DFT results

## reduced-density amorphous InGaZnO4 (ρ = 4.75 g cm⁻³), O atom (bonded to 2 In, 1 Ga and 1 Zn; to 1 In, 1 Ga and 1 Zn without the defect; 2.73 Å from the defect) at an O vacancy (charge +2; the missing O was bonded to 2 In and 1 Ga; nearest metals In at 2.2 Å, Ga at 2.3 Å, Zn at 2.8 Å and In at 3.3 Å)
r2SCAN meta-GGA results
remark: not checked against measurements; a learned potential made the glass; includes a lasting rearrangement of the glass; without the cell's charged background, about 0.2 eV higher per unit of positive charge; with the core hole its sign may differ
initial-state contribution to the O 1s binding energy shift from the average over O atoms in the defect-free film: -0.09 eV
initial-state oxygen 1s core-electron binding energy minus that of the same atom without the defect: -0.16 eV